Computed values

formula  space group  functional  result
La6BiP2Te3  C2/m, #12  r2SCAN+rVV10  EFG V_zz (Bi) 6.57 ×10²¹ V/m²; Bi quadrupolar asymmetry parameter η_Q 0.04; Bi quadrupolar coupling magnitude 67.0 MHz; highest NQR transition frequency for Bi 11.2 MHz; EFG V_zz (P) -0.54 ×10²¹ V/m²; P quadrupolar asymmetry parameter η_Q 0.68
HfTa2Mo  Immm  r2SCAN  EFG V_zz (Hf) 10.8 ×10²¹ V/m²; Hf quadrupolar asymmetry parameter η_Q 0.82; Hf quadrupolar coupling magnitude 883 MHz; highest NQR transition frequency for Hf 176 MHz; EFG V_zz (Ta) 4.12 ×10²¹ V/m²; Ta quadrupolar asymmetry parameter η_Q 0.77
Gd2W4O15  P2_1/c, #14  r2SCAN  EFG V_zz (Gd) 7.93 ×10²¹ V/m²; Gd quadrupolar asymmetry parameter η_Q 0.40; Gd quadrupolar coupling magnitude 243 MHz; highest NQR transition frequency for Gd 125 MHz
La6As3TeS2  C2/m, #12  r2SCAN+rVV10  EFG V_zz (Te) -2.58 ×10²¹ V/m²; Te quadrupolar asymmetry parameter η_Q 0.84; EFG V_zz (S) -0.47 ×10²¹ V/m²; S quadrupolar asymmetry parameter η_Q 0.86; S quadrupolar coupling magnitude 0.785 MHz; highest NQR transition frequency for S 0.438 MHz
La2Pt4AuGe3  P-4m2, #115  r2SCAN  EFG V_zz (La) 2.75 ×10²¹ V/m²; La quadrupolar asymmetry parameter η_Q 0.98; La quadrupolar coupling magnitude 13.7 MHz; highest NQR transition frequency for La 2.63 MHz
LaCoRhSn2  P4/nmm  r2SCAN  EFG V_zz (La) 2.15 ×10²¹ V/m²; La quadrupolar asymmetry parameter η_Q 0.04; La quadrupolar coupling magnitude 10.7 MHz; highest NQR transition frequency for La 2.29 MHz; EFG V_zz (Co) -2.07 ×10²¹ V/m²; Co quadrupolar asymmetry parameter η_Q 0.59
LaRu2Zn2B  P4/mmm, #123  r2SCAN  EFG V_zz (La) -18.8 ×10²¹ V/m²; La quadrupolar asymmetry parameter η_Q 0.00; La quadrupolar coupling magnitude 93.4 MHz; highest NQR transition frequency for La 20.0 MHz; EFG V_zz (Ru) 12.8 ×10²¹ V/m²; Ru quadrupolar asymmetry parameter η_Q 0.52
La2AlVO6  P2_1/c, #14  r2SCAN+U  EFG V_zz (La) -9.07 ×10²¹ V/m²; La quadrupolar asymmetry parameter η_Q 0.42; La quadrupolar coupling magnitude 45.2 MHz; highest NQR transition frequency for La 9.51 MHz; EFG V_zz (Al) 0.193 ×10²¹ V/m²; Al quadrupolar asymmetry parameter η_Q 0.93
Rb2U3TcO12  R-3m, #166  r2SCAN  EFG V_zz (Rb) 0.164 ×10²¹ V/m²; Rb quadrupolar asymmetry parameter η_Q 0.00; Rb quadrupolar coupling magnitude 0.529 MHz; highest NQR transition frequency for Rb 0.264 MHz; EFG V_zz (Tc) 0.88 ×10²¹ V/m²; Tc quadrupolar asymmetry parameter η_Q 0.00
Na3MoO4F  Pnma, #62  r2SCAN  EFG V_zz (Mo) -0.33 ×10²¹ V/m²; Mo quadrupolar asymmetry parameter η_Q 0.62; Mo quadrupolar coupling magnitude 0.173 MHz; highest NQR transition frequency for Mo 0.049 MHz; EFG V_zz (F) -1.76 ×10²¹ V/m²; F quadrupolar asymmetry parameter η_Q 0.06
Ti3Co2Pd  P4/mmm, #123  r2SCAN  EFG V_zz (Co) 0.63 ×10²¹ V/m²; Co quadrupolar asymmetry parameter η_Q 0.00; Co quadrupolar coupling magnitude 6.45 MHz; highest NQR transition frequency for Co 1.38 MHz; EFG V_zz (Pd) -1.78 ×10²¹ V/m²; Pd quadrupolar asymmetry parameter η_Q 0.00
Ca2Ru2SnSi  P4mm  r2SCAN  EFG V_zz (Si) 3.21 ×10²¹ V/m²; Si quadrupolar asymmetry parameter η_Q 0.00
WFe22B6  F-43m  r2SCAN  EFG V_zz (W) 0.00 ×10²¹ V/m²; EFG V_zz (B) 0.38 ×10²¹ V/m²; B quadrupolar asymmetry parameter η_Q 0.16; B quadrupolar coupling magnitude 0.376 MHz; highest NQR transition frequency for B 0.189 MHz
La2ZnGa  P4/mmm  r2SCAN  EFG V_zz (La) 4.04 ×10²¹ V/m²; La quadrupolar asymmetry parameter η_Q 0.60; La quadrupolar coupling magnitude 20.1 MHz; highest NQR transition frequency for La 4.15 MHz; EFG V_zz (Zn) -0.53 ×10²¹ V/m²; Zn quadrupolar asymmetry parameter η_Q 0.00
BaFeCr2O8  C2/m, #12  r2SCAN+U  EFG V_zz (Ba) -16.2 ×10²¹ V/m²; Ba quadrupolar asymmetry parameter η_Q 0.05; Ba quadrupolar coupling magnitude 92.4 MHz; highest NQR transition frequency for Ba 46.2 MHz; EFG V_zz (Fe) 16.6 ×10²¹ V/m²; Fe quadrupolar asymmetry parameter η_Q 0.11
NaClF2  P6_3/mmc, #194  r2SCAN  EFG V_zz (Na) 1.04 ×10²¹ V/m²; Na quadrupolar asymmetry parameter η_Q 0.00; Na quadrupolar coupling magnitude 2.62 MHz; highest NQR transition frequency for Na 1.31 MHz; EFG V_zz (Cl) 78.1 ×10²¹ V/m²; Cl quadrupolar asymmetry parameter η_Q 0.00
Pd8AlSn2  Immm  r2SCAN  EFG V_zz (Al) -0.50 ×10²¹ V/m²; Al quadrupolar asymmetry parameter η_Q 0.29; Al quadrupolar coupling magnitude 1.76 MHz; highest NQR transition frequency for Al 0.519 MHz; EFG V_zz (Sn) -4.19 ×10²¹ V/m²; Sn quadrupolar asymmetry parameter η_Q 0.02
Ni2InGa  P6_3/mmc, #194  r2SCAN  EFG V_zz (Ni) -1.95 ×10²¹ V/m²; Ni quadrupolar asymmetry parameter η_Q 0.00; Ni quadrupolar coupling magnitude 7.66 MHz; highest NQR transition frequency for Ni 3.83 MHz; EFG V_zz (In) -5.47 ×10²¹ V/m²; In quadrupolar asymmetry parameter η_Q 0.00
Tl2TiGe3O9  P6_3/m, #176  r2SCAN  EFG V_zz (Ge) 8.20 ×10²¹ V/m²; Ge quadrupolar asymmetry parameter η_Q 0.87; Ge quadrupolar coupling magnitude 38.9 MHz; highest NQR transition frequency for Ge 6.07 MHz
LaThN2  R-3m  r2SCAN  EFG V_zz (La) -6.57 ×10²¹ V/m²; La quadrupolar asymmetry parameter η_Q 0.00; La quadrupolar coupling magnitude 32.7 MHz; highest NQR transition frequency for La 7.02 MHz; EFG V_zz (Th) 19.7 ×10²¹ V/m²; Th quadrupolar asymmetry parameter η_Q 0.00
Pd5AlSn  P4/mmm  r2SCAN  EFG V_zz (Al) -0.37 ×10²¹ V/m²; Al quadrupolar asymmetry parameter η_Q 0.00; Al quadrupolar coupling magnitude 1.32 MHz; highest NQR transition frequency for Al 0.395 MHz; EFG V_zz (Sn) -3.07 ×10²¹ V/m²; Sn quadrupolar asymmetry parameter η_Q 0.00
RaLa2ZnO5  I4/mcm, #140  r2SCAN  EFG V_zz (Ra) -16.5 ×10²¹ V/m²; Ra quadrupolar asymmetry parameter η_Q 0.00; EFG V_zz (La) 8.30 ×10²¹ V/m²; La quadrupolar asymmetry parameter η_Q 0.01; La quadrupolar coupling magnitude 41.4 MHz; highest NQR transition frequency for La 8.86 MHz
SrSnGe2S6  C2/c, #15  r2SCAN+rVV10  EFG V_zz (Ge) -5.73 ×10²¹ V/m²; Ge quadrupolar asymmetry parameter η_Q 0.83; Ge quadrupolar coupling magnitude 27.1 MHz; highest NQR transition frequency for Ge 4.26 MHz
LaYSbO2  I4mm, #107  r2SCAN  EFG V_zz (La) 0.76 ×10²¹ V/m²; La quadrupolar asymmetry parameter η_Q 0.00; La quadrupolar coupling magnitude 3.77 MHz; highest NQR transition frequency for La 0.808 MHz; EFG V_zz (Y) 7.10 ×10²¹ V/m²; Y quadrupolar asymmetry parameter η_Q 0.00